lead chloride PbCl4 (I-42m, No. 121) / HLE16 / computed smallest direct gap: 2.365 eV